Computed values

BaMgZn [Pnma, no. 62] by PBE → crystallographic density D_x 4.09 g/cm3, E_compound − E_competing phases 4 meV per atom, cohesive energy 1.64 eV/atom, Fermi-level density of states 0.65 per eV per atom
Ca3Ni13B2 [P6/mmm, no. 191] by PBE → enthalpy of formation -0.24 eV/atom
CoFe(OH)4 [C2/m, no. 12] by r²SCAN+rVV10 → crystallographic density D_x 3.82 g/cm3, E_compound − E_competing phases 85 meV per atom, cohesive energy 4.18 eV/atom
Tl3Hg2F7 [I4/mmm, no. 139] by HSE06 → calculated band gap 3.58 eV
Rb2ZnCo2Se4 [P42/nnm, no. 134] by r²SCAN → net magnetic moment μ 0.00 μB per atom
Ni5O8 [C2/m, no. 12] by r²SCAN → calculated minimum direct band gap 0.92 eV
RbAlO2 [P2/m, no. 10] by r²SCAN → net magnetic moment μ 0.00 μB per atom
LiLaSi2S6 [P1, no. 1] by r²SCAN → mean atomic volume 22.8 A^3/atom
LaB3O6 [R3] by DD-r²SCANH with spin-orbit coupling → DD-r²SCANH direct–fundamental gap difference E_g,dir − E_g 0.10 eV
RbIrCl6 [R-3, no. 148] by r²SCAN+rVV10 → site magnetic moment (max.) 0.78 Bohr magnetons, volume magnetization μ_0M 0.00 T, FM stabilisation energy against the most favourable competing order -8.8 meV per magnetic atom
Na3FeO4 [P21, no. 4] by PBE → site magnetic moment (max.) 1.95 Bohr magnetons, volume magnetization μ_0M 0.29 T, FM stabilisation energy against the most favourable competing order 1 meV per magnetic atom
Cs3NbF8 [I-42m] by r²SCAN → enthalpy of formation -3.29 eV/atom
EuAu [Pnma, no. 62] by r²SCAN → site magnetic moment (max.) 6.87 Bohr magnetons, volume magnetization μ_0M 1.56 T, unsigned degree of spin polarisation at E_F 35 %, FM stabilisation energy against the most favourable competing order 17 meV per magnetic atom
Tl2TcI6 [Fm-3m, no. 225] by r²SCAN+rVV10 → crystallographic density D_x 6.27 g/cm3, E_compound − E_competing phases -7 meV per atom, cohesive energy 2.68 eV/atom
ordered LiMg0.5Hg0.5As [P-4m2, no. 115] by r²SCAN → net magnetic moment μ 0.00 μB per atom
Zn(IO3)2 [P21, no. 4] by r²SCAN+D4 → enthalpy of formation -0.67 eV/atom
CaBi2Cl2 [P-3m1, no. 164] by r²SCAN+rVV10 → enthalpy of formation -1.63 eV/atom
Cs2Hg3Te4 [Pbcn, no. 60] by r²SCAN+rVV10 → enthalpy of formation -0.64 eV/atom
Ba2MnSbO6 [Fm-3m, no. 225] by PBE → net magnetic moment μ 0.00 μB per atom
rock-salt PaC by r²SCAN → crystallographic density D_x 12.27 g/cm3, E_compound − E_competing phases -52 meV per atom, cohesive energy 7.57 eV/atom, Fermi-level density of states 0.77 per eV per atom
PbHg2F6 [I4/mmm, no. 139] by r²SCAN+rVV10 → enthalpy of formation -1.96 eV/atom
GdYZr3N5 [R3m, no. 160] by r²SCAN → crystallographic density D_x 7.49 g/cm3, cohesive energy 6.82 eV/atom, Fermi-level density of states 0.28 per eV per atom
Cs2CuBi [Cmcm, no. 63] by HSEsol → calculated band gap 1.43 eV
Tl2Mn(PO4)2(OH)2 [P21/c, no. 14] by r²SCAN+U → enthalpy of formation -1.78 eV/atom
La2SnS5 [Pbam] by r²SCAN+rVV10 → mean atomic volume 22.5 A^3/atom
BeP2N4 [P21/m, no. 11] by PBE → bulk modulus 193 GPa
Pd4Zn3Al [P4/mmm, no. 123] by r²SCAN → enthalpy of formation -0.67 eV/atom
Cs2CrAs2 [Amm2] by r²SCAN+rVV10 → mean atomic volume 34.0 A^3/atom
Rb2NiFeO4 [P2221, no. 17] by r²SCAN+U → mean atomic volume 16.5 A^3/atom
KTiI3 [Cmcm, no. 63] by PBE → crystallographic density D_x 3.99 g/cm3, E_compound − E_competing phases 69 meV per atom, cohesive energy 2.98 eV/atom
BaBe4O5 [C2, no. 5] by r²SCANh → calculated band gap 5.72 eV
CuV2O6 [I4122, no. 98] by r²SCAN+U → enthalpy of formation -1.91 eV/atom